First-principles data

diamond (carbon), Be–O complex (Be_C–O_C), N↑ − N↓ equivalent to 1 μB at q = -1 and 0 μB at q = -2 by HSE (remark: other motions may carry the capture; such barriers missed their lab check, and real ones can be far lower) => nonradiative electron capture barrier in the Marcus approximation, charge state -1 before capture 0.27 eV
amorphous In-Ga-Zn oxide (In:Ga:Zn = 2:1:3), In atom (bonded to 4 O at 2.01 to 2.14 Å), defect-free, quenched sample 6 by r2SCAN with semicore states (remark: such values missed their lab check, which had only other elements; a learned potential made the glass) => ¹¹⁵In C_Q 380 MHz
hydroxylated m-HfO₂(001) with 7.6 bridging OH per nm², reaction O-H* + O-GaMe2* → (O)2GaMe* + CH4 (later ligand exchange; following O-H* + GaMe3 → O-GaMe2* + CH4; the grafted Ga is bonded to two O of the surface), 1.06 nm² surface cell by transition-state theory on HSE06-D3(BJ)//r2SCAN+rVV10 (remark: r2SCAN+rVV10 missed its lab check on barriers; may be largely strain) => log_10 of the elementary rate constant k in s⁻¹ for passage over the barrier at T = 100 °C -8.7, log_10 of the elementary rate constant k in s⁻¹ for passage over the barrier at T = 200 °C -4.2, log_10 of the elementary rate constant k in s⁻¹ for passage over the barrier at T = 300 °C -1.4, log_10 of the elementary rate constant k in s⁻¹ for passage over the barrier at T = 400 °C 0.6
In on As's site near the interface of HfO2 on In-terminated InAs(001), 8.2 Å into the InAs from interface 1, the upper cation-terminated (001) face of InAs against HfO2, at a site bonded to 4 In by HSE (remark: one site in one model; one charge is only metastable; includes a wider rearrangement of the stack; not converged with the cell's size; its depth differs with its charge; this method missed its lab check; includes rebonding) => ΔQ (+4/+2) 21.9 amu^½ Å
Al3Hf (I4/mmm), free-standing 0.47 nm diameter [100] nanowire, D022 structure, 4 atoms per repeat, as Al3Hf, 300 K, current along the wire by RPBE on rescaled r2SCAN geometries (remark: not checked against measurements; functionals differ widely on its moments; another spin state competes) => ballistic conductance 3.74 G₀, Sharvin conductance per unit cross section GSh/A 1.63 ×10¹⁵ S/m², ballistic conductance per unit area relative to bulk 3.19, CRTA conductivity divided by the bulk value at identical τ 2.13
ligand-exchange pathway from Hf(CH₃)₃I + Al(CH₃)₃ to Hf(CH₃)₄ + Al(CH₃)₂I in the gas phase by collision-limit rate theory on CCSD(T)//ωB97X-D3(BJ) (remark: not checked against measurements; no saddle was found, and the real rate may be far lower) => decadic logarithm of an upper limit on the reaction rate constant in cm³ per molecule per second at 100 °C in the high-pressure limit -15.3, decadic logarithm of an upper limit on the reaction rate constant in cm³ per molecule per second at 200 °C in the high-pressure limit -14.0, decadic logarithm of an upper limit on the reaction rate constant in cm³ per molecule per second at 300 °C in the high-pressure limit -13.1, decadic logarithm of an upper limit on the reaction rate constant in cm³ per molecule per second at 400 °C in the high-pressure limit -12.5
In₂O₃(111) (bixbyite, fluorinated, bridging F at 3.4 nm⁻²), surface O atom (bonded to H and 3 In; 0.8 Å below the adsorbate-free surface's top heavy atom) beside reacted HCOOH (split into CHO2 (on In) and H (on O)), surface concentration Γ = 0.56 nm⁻² by r2SCAN+rVV10 (remark: other products may be lower) => oxygen–hydrogen bond length 0.97 Å, shortest O–In bond length 2.23 Å, longest O–In bond length 2.32 Å
the reaction MoH2(EtCp)2* → MoH(EtCp)2* + H* on Mo(110) precovered with 9.1 CO per nm², 1.75 nm² cell by harmonic transition-state theory on optB88-vdW//rev-vdW-DF2 (remark: the same calculation in rev-vdW-DF2 missed its lab check on clean surfaces' barriers; may be too fast, as any rise to the separated fragments isn't counted) => log10 of the unblocked reaction probability per gas-surface encounter at 300 °C (no blocking by the layer) 0.0
MoF₆/hydroxylated β-Ga₂O₃(010) with terminal and bridging OH coverages of 5.8 and 5.8 nm⁻² respectively, undissociated, 0.73 molecules/nm² by ωB97M-V//r2SCAN+rVV10 (remark: not checked against measurements; at best metastable, as a reacted form is lower in r2SCAN+rVV10; a bond of the surface opens) => adsorption energy E_ads (negative = exothermic) -1.48 eV
amorphous oxide of In and Zn in the atomic ratio 2:1, O atom (bonded to 3 In and 1 Zn; 3.33 Å from the defect) at an O vacancy holding one H (charge +1; as H on metal; the missing O was bonded to 3 In; nearest metals In at 2.1 Å, In at 2.2 Å, In at 2.5 Å, Zn at 3.1 Å and Zn at 3.1 Å) by HSE06 on r2SCAN geometries (remark: such values missed their lab check; a learned potential made the glass) => oxygen-17 quadrupolar coupling C_Q 3.33 MHz
Ta adatom on Al-precovered (6.5 per nm²), Al-terminated Al₃Ta(110), 1.4 nm² surface supercell by RPBE//rev-vdW-DF2 (remark: the same calculation in rev-vdW-DF2 missed its lab check on clean surfaces; an adsorbed state may be short-lived) => formation energy with solid elemental Ta as reference 1.50 eV, ΔΔE_ads vs. clean surface (positive = weaker binding) -0.53 eV
amorphous mixed oxide of indium, gallium and zinc in the atomic proportions 1:2:1, O atom (bonded to 1 In and 2 Ga; 3.33 Å from the defect) at an O vacancy with one H 3.9 Å away (charge -1; as H on metal; the missing O was bonded to 2 Ga and 1 Zn; the metals nearest to the vacant site are Ga at 1.3 Å, Ga at 2.1 Å, In at 2.1 Å, Ga at 3.3 Å and Ga at 3.4 Å) by HSE06 on r2SCAN geometries (remark: such values missed their lab check; a learned potential made the glass; metals trap two of the electrons, and in HSE06 such forms are almost never as stable as charge +1) => oxygen-17 quadrupolar coupling C_Q 4.75 MHz